Sr2MnCrO6 (P4/mmm, no. 123) was studied in r2SCAN+U, where its Mn magnetic moment equals 2.47 Bohr magnetons and its Cr magnetic moment equals -1.76 Bohr magnetons.
Within r2SCAN meta-GGA, YCrS3 (Pnma, no. 62) is found to have a Cr magnetic moment of 2.73 Bohr magnetons.
Sr6IrIn2 (P2_1/c, no. 14) was studied in r2SCAN meta-GGA, where its Ir magnetic moment equals 0.11 Bohr magnetons and its In magnetic moment equals 0.27 Bohr magnetons.
Within r2SCAN meta-GGA, FeCo7Ni4 (P-1, no. 2) is found to have a Fe magnetic moment of 2.96 Bohr magnetons.
Within r2SCAN meta-GGA, Zr2IrAl3 (P6_3/mmc, no. 194) is found to have a Zr magnetic moment of 0.38 Bohr magnetons and an Ir magnetic moment of 0.14 Bohr magnetons.
Cs2KUCl6 (Fm-3m, no. 225) was studied in r2SCAN+U, where its U magnetic moment equals 2.70 Bohr magnetons.
Mn8Si (Fmm2) was studied in r2SCAN meta-GGA, where its Si magnetic moment equals -0.06 Bohr magnetons.
Cs2Cu2CrS4 (P4_2/mcm, no. 132) was studied in r2SCAN meta-GGA, where its Cr magnetic moment equals 1.91 Bohr magnetons.
C11H10Cl2N2NiO (P-1, no. 2) was studied in r2SCAN+rVV10, where its Ni magnetic moment equals 1.56 Bohr magnetons.
Tl3Pu2Br8 (C2/m, no. 12) was studied in r2SCAN+rVV10, where its Pu magnetic moment equals 5.16 Bohr magnetons.
K2InPuF8 (I-4m2, no. 119) was studied in r2SCAN meta-GGA, where its Pu magnetic moment equals 4.45 Bohr magnetons.
Within r2SCAN+rVV10, roubaultite (Cu2U3O8(CO3)2(OH)2·4H2O) is found to have a Cu magnetic moment of 0.72 Bohr magnetons.
NiPdPt2 (P4/mmm, no. 123) was studied in r2SCAN meta-GGA, where its Ni magnetic moment equals 0.97 Bohr magnetons, its Pd magnetic moment equals 0.23 Bohr magnetons and its Pt magnetic moment equals 0.31 Bohr magnetons.
Within r2SCAN meta-GGA, Co3Pd (P6_3/mmc, no. 194) is found to have a Co magnetic moment of 2.05 Bohr magnetons and a Pd magnetic moment of 0.28 Bohr magnetons.
Fe6AlGe (P-6m2, no. 187) was studied in r2SCAN meta-GGA, where its Al magnetic moment equals -0.17 Bohr magnetons and its Ge magnetic moment equals -0.13 Bohr magnetons.
Ni3Ga (Pm-3m) was studied in r2SCAN meta-GGA, where its Ni magnetic moment equals 0.38 Bohr magnetons.